SrSiF6 [#132] / r2SCAN meta-GGA / magnetic moment 0.00 Bohr magnetons per atom
PrB2O4Cl [P-1] / r2SCAN+rVV10 (remark: 4f moments left out) / magnetic moment 0.00 Bohr magnetons per atom
TiTa3N6 [Ia-3] / r2SCAN meta-GGA / magnetic moment 0.07 Bohr magnetons per atom
CaMn2Co5 [P-3m1] / r2SCAN meta-GGA (remark: the magnetic order is undecided) / magnetic moment 2.02 Bohr magnetons per atom
SnBiLaO6 [#13] / r2SCAN+rVV10 / magnetic moment 0.00 Bohr magnetons per atom
full-Heusler SnHgBa2 / r2SCAN+rVV10 / magnetic moment 0.00 Bohr magnetons per atom
ScGeS3 [R-3] / r2SCAN+rVV10 / magnetic moment 0.00 Bohr magnetons per atom
Al2AgCr [#6] / r2SCAN meta-GGA / magnetic moment 0.00 Bohr magnetons per atom